Calculated properties

When ordered Si1.5Ge1.5N4 (space group C2, monoclinic) is calculated with r2SCAN meta-GGA, the energy of mixing from Ge3N4 and Si3N4 in the I-43d structure is 1.609 meV/atom.